DFT results

crystal & space group & system & method & remark & result \\
\hline
MgPtTe & F$\bar{4}$3m, no. 216 & I$_\text{Te}$, 1 in 8 & optB88-vdW & - & density of states N(E) averaged over approximately E$_F$ ± 0.4 eV 0.216 states/eV per atom \\
Mo$_7$Ag & P4/mmm, no. 123 & - & HSE12 & - & density of states N(E) averaged over approximately E$_F$ ± 0.4 eV 0.584 states/eV per atom \\
VPd12 & Im-3 & Pt substituting for Pd, 8.33% Pt & DFT-PBEsol & - & density of states N(E) averaged over approximately E$_F$ ± 0.4 eV 1.207 states/eV per atom \\
1T-NbTe$_2$ & - & Pb$_\text{Nb}$, 11.1% Pb & DFT (LDA) & doubtful: the cells may differ in a second way, such as a distortion that only some of them made, so their differences needn't come from the stated change & density of states N(E) averaged over approximately E$_F$ ± 0.4 eV 0.517 states/eV per atom \\
RuPtNi$_2$Al$_4$ & P4mm, no. 99 & - & r²SCAN+rVV10 & - & density of states N(E) averaged over approximately E$_F$ ± 0.4 eV 0.367 states/eV per atom \\
Hf$_3$S$_2$Te$_4$ & P3m1, no. 156 & - & HSE06+D3(BJ) & doubtful & density of states N(E) averaged over approximately E$_F$ ± 0.4 eV 0.114 states/eV per atom \\
Ti2IrRh9 & P4/mmm & neutral Rh vacancy (site 4 of 4), 48-atom cell & DFT-PBEsol & - & density of states N(E) averaged over approximately E$_F$ ± 0.4 eV 0.929 states/eV per atom \\
Ta$_4$MoSe$_{10}$ & Cm, no. 8 & Sb$_\text{Ta}$ (site 3 of 4), 1 in 12 & DFT-r2SCAN & - & density of states N(E) averaged over approximately E$_F$ ± 0.4 eV 0.463 states/eV per atom \\
Sc2MoSi2 & P4/mbm & Nb substituting for Sc, 1 in 12 & DFT-HSE06 & - & density of states N(E) averaged over approximately E$_F$ ± 0.4 eV 0.412 states/eV per atom \\
MgNi & P6$_3$/mmc, no. 194 & neutral C$_\text{i}$, 36-atom cell & DFT (LDA) & - & density of states N(E) averaged over approximately E$_F$ ± 0.4 eV 0.626 states/eV per atom \\
Cr$_2$C & R$\bar{3}$m, no. 166 & P$_\text{C}$, 8.33% P & DFT-r2SCAN & - & density of states N(E) averaged over approximately E$_F$ ± 0.4 eV 0.840 states/eV per atom \\
La$_2$Rh$_4$Ge$_3$Si & P$\bar{4}$m2, no. 115 & neutral V$_\text{La}$, 30-atom cell & DFT-HSE06 & - & density of states N(E) averaged over approximately E$_F$ ± 0.4 eV 0.444 states/eV per atom \\
Sr3InGaSn2 & Imm2 & - & MS0 & - & density of states N(E) averaged over approximately E$_F$ ± 0.4 eV 0.316 states/eV per atom \\
Au4Ag4Sn & I4/mmm & neutral Au vacancy, 27-atom cell & DFT-r2SCAN & - & density of states N(E) averaged over approximately E$_F$ ± 0.4 eV 0.271 states/eV per atom \\
La$_4$NiPdN$_4$ & Cmmm, no. 65 & - & rSCAN & - & density of states N(E) averaged over approximately E$_F$ ± 0.4 eV 0.291 states/eV per atom \\
Ni$_5$Al$_2$Ge & C2/m, no. 12 & As$_\text{Ge}$, 1 in 4 & DFT-r2SCAN & - & density of states N(E) averaged over approximately E$_F$ ± 0.4 eV 0.543 states/eV per atom \\
ordered Ge$_{3.5}$Si$_{2.5}$C & R3m, no. 160 & neutral V$_\text{Ge}$ (site 7 of 7), 42-atom cell & DFT-HSE06 & - & density of states N(E) averaged over approximately E$_F$ ± 0.4 eV 0.152 states/eV per atom \\
PdIn$_2$ & I4/mcm, no. 140 & neutral V$_\text{Pd}$, 24-atom cell & DFT-r2SCAN & - & density of states N(E) averaged over approximately E$_F$ ± 0.4 eV 0.414 states/eV per atom \\
ScCoFeSi$_2$ & I$\bar{4}$m2, no. 119 & - & r²SCAN+rVV10 & - & density of states N(E) averaged over approximately E$_F$ ± 0.4 eV 0.532 states/eV per atom \\
V$_7$SiAl$_4$C$_4$ & Aem2, no. 39 & far pair & SOGGA11 & - & density of states N(E) averaged over approximately E$_F$ ± 0.4 eV 0.572 states/eV per atom \\
Ta$_2$W$_3$Al$_6$ & Amm2, no. 38 & - & DFT-PBEsol & - & density of states N(E) averaged over approximately E$_F$ ± 0.4 eV 0.476 states/eV per atom \\
stannite-type Cu$_2$MnGeSe$_4$ & - & Co$_\text{Cu}$, 1 in 8 & DFT-PBEsol & - & density of states N(E) averaged over approximately E$_F$ ± 0.4 eV 0.358 states/eV per atom; spin polarization near E$_F$ -15.34 %; total spin magnetic moment of the cell 20.24 μB; largest local magnetic moment (spin contribution) 3.983 μB \\
Mn$_2$Co$_3$NiAu$_2$N & Fmm2, no. 42 & - & DFT-HSE06 & - & density of states N(E) averaged over approximately E$_F$ ± 0.4 eV 0.337 states/eV per atom; spin polarization near E$_F$ -28.75 %; largest local magnetic moment (spin contribution) 3.533 μB \\
WGe$_2$ & I4/mmm, no. 139 & - & rev-vdW-DF2 & - & density of states N(E) averaged over approximately E$_F$ ± 0.4 eV 0.301 states/eV per atom \\